Computed values

| Crystal | Space group | Case | Functional | Remark | Result |
|---|---|---|---|---|---|
| wurtzite GaN | P63mc | Ca on Ga's site, charge 0, spin 1/2, about Cs symmetry, nucleus: Ga with 4 N at 1.93 to 1.95 Å, 4.67 Å from the atom with the most spin, mean of 2 alike | HSE06 | - | ⁶⁹Ga quadrupole coupling constant -5.43 MHz; asymmetry parameter η 0.82; Voronoi spin population of the atom 0.003 electrons; p-orbital spin population in the atom's PAW sphere 0.004 electrons; d-projected spin magnetization within the atom's PAW sphere 0.002 electrons |
| hydroxylated anatase TiO2(001) slab with 4.7 terminally bound OH per nm² of surface | - | Hf atom (bonded to 4 O, and to 2 O of the surface) of intact adsorbed Hf(OMe)4, 0.78 nm⁻² coverage | HSE06 ΔSCF on r2SCAN+rVV10 geometries | not checked against measurements; the real surface's full reconstruction is left out; less sure for a transition metal in a compound | Hf 4f7/2 XPS binding-energy shift relative to the Hf with 4 O neighbours in gas-phase Hf(OMe)4 0.78 eV |
| hydroxylated α-Al2O3(0001) (15.3 bridging OH/nm²) | - | surface O atom (bonded to H and 2 Al, and to Al of the adsorbate; donating 2 H bonds to O; 0.1 Å above the adsorbate-free surface's top heavy atom) beside the adsorbed product of the step O-AlMe(OiPr)* + H2O2 → O-Al(OMe)(OiPr)* + H2O (earlier: AlMe2(OiPr) monomer binds at O-H and loses Me as CH4), 0.73 nm⁻² coverage | r2SCAN+rVV10 | the product may have lower forms | interatomic distance between bonded O and H atoms 0.99 angstrom; minimum bond distance r_min(O–Al) 1.86 angstrom; maximum O–Al bond length 2.18 angstrom; O–Al(ads) bond length 1.89 angstrom; shortest donated H-bond distance d(H···O) 1.92 angstrom |
| 4H-SiC | - | P_C–Ti_Si center, on the quasi-cubic site of C and the quasi-cubic site of Si, net spin 0 μB at charge +1 and 1 μB at charge 0 | HISS | such values missed their lab check | energy released on relaxing charge state +1 from the equilibrium geometry of charge state 0 to its own 0.43 eV; electron–phonon coupling strength (Huang–Rhys factor) in charge state +1, from the geometry of charge state 0 6.4; effective phonon energy ħΩ in charge state +1, along the +1/0 configuration coordinate 61 meV; energy released on relaxing charge state 0 from the equilibrium geometry of charge state +1 to its own 0.44 eV; electron–phonon coupling strength (Huang–Rhys factor) in charge state 0, from the geometry of charge state +1 6.6; effective phonon energy ħΩ in charge state 0, along the +1/0 configuration coordinate 60 meV |
| interstitial In near the interface of a-SiO2 on a-InGaZnO4 (interface model 2) | - | 3.7 Å inside a-SiO2 from interface 2, O coordination number 4 (q = +3) and 1 (q = +1) | HSE06 | one site in one model; shallow levels aren't counted; includes a wider rearrangement of the stack | charge state stable throughout the band gap of amorphous InGaZnO4 3 e |
| clean wz-ZnO(10-10) surface | - | ordered monolayer of the carboxylic acid C12H22O2 (R-COOH → RCOO* + H*, R = undec-10-enyl, H* on a surface anion), surface density 3.98 molecules per nm², 2 in each cell | rev-vdW-DF2 | this kind of calculation missed its lab check | monolayer thickness (top atom of the uncoated surface to top atom of the molecules, excluding H) 11.9 angstrom |
| β-Si3N4(0001), bare and reconstructed | - | recoil ejection of Si from the surface, PKA: Si, 3 Si-N bonds to the surface, depth 0.66 Å below the highest atom, polar angle 50° from the outward normal, random unblocked azimuth, 1.50 nm² cell, 0 K | HSE06 on r2SCAN geometries | not checked against measurements | single-point removal energy of neutral Si with no geometry optimization 13.29 eV |
| interstitial B at the coincidence interface of RuAl(110) with O-terminated α-quartz SiO2(0001) | - | most stable site, one solute atom per 1.26 nm², matched at 10:6 surface cells, rotated by 0°, SiO2 strained by 1.1% and -1% | r2SCAN | an idealized interface, with no sites tried inside the SiO2; the partner has distorted; a lower, rearranged form isn't counted; may not be fully relaxed; the host has moments that may be an artifact; the interface was relaxed in a higher electronic state | distance from the B solute to the nearest Ru atom 1.91 angstrom; distance from the B solute to the nearest Al atom 2.54 angstrom; q_Bader of the B solute -0.28 e; volume of the Voronoi polyhedron around the B solute 15.2 Å³ |